First-principles data

Compound & Space group & System & Theory & Ionization energy [eV] \\
\hline
MgZnO2 & R3m & (11-20) surface, 9.7 Å film & PBEsol & 5.6 \\